DFT results

monoclinic Ca3Pt4Si2(010) surface (space group C2/m) (8.5-Å-thick slab) was studied in DFT-r2SCAN, where its average nearest-neighbour interatomic distance equals 2.514 Å, its geometric slab thickness excluding atomic radii equals 6.511 Å and its minimum atomic pair distance r_min equals 2.304 Å.
The (100) surface of MnFe2Ni3 (space group C2/m) (7.4 Å film) was studied in DFT-r2SCAN, where its average nearest-neighbour interatomic distance equals 2.381 Å, its geometric slab thickness excluding atomic radii equals 6.286 Å and its minimum atomic pair distance r_min equals 2.291 Å.
The (010) facet of monoclinic WP2 (tungsten diphosphide) (space group C2/m) (7.9-Å-thick slab) was studied in SOGGA, where its work function φ equals 4.85 eV.
Within DFT-r2SCAN, a neutral Pu antisite on the Rh site in cubic PuRh3 (space group Pm-3m) (supercell size: 32 atoms) is found to have a D(E) averaged from about 0.4 eV below to about 0.4 eV above EF of 1.052 states/eV per atom, a spin polarisation near the Fermi level of 35.51 %, a net magnetic moment of the simulation cell (spin only) of 34.13 μB and a largest local magnetic moment (spin contribution) of 4.839 μB.
tetragonal CoPt4Ni (space group P4/mmm) was studied in DFT-PBEsol, where its D(E) averaged from about 0.2 eV below to about 0.2 eV above EF equals 1.234 states/eV per atom, its spin polarisation near the Fermi level equals -45.57 % and its largest local magnetic moment (spin contribution) equals 1.997 μB.
Within DFT-HSE06, N-site P (site 3 of 4) in monoclinic Sr2NbN3 (space group C2/c) (1 in every 12 substituted) is found to have a cell parameter a of 6.075 Å, a unit-cell parameter b of 11.49 Å, a unit cell dimension c of 12.80 Å, an average distance from the impurity site to its closest neighbour of 2.375 Å and a change in cell volume per atom of 5.377 %.
A (110) slab of MoRu3Si2 (approximately 8 Å thick, indexed in the ordered unit cell, with Ni on the outermost Ru sites) was studied in DFT-r2SCAN, where its work function φ equals 4.57 eV.
Zr substituting for In in delafossite AgInO2 (space group R-3m) (1 in 7) was studied in rev-vdW-DF2 (remark: doubtful: it includes the strain energy of another functional's geometry), where its substitution energy E_sub equals -4.78 eV.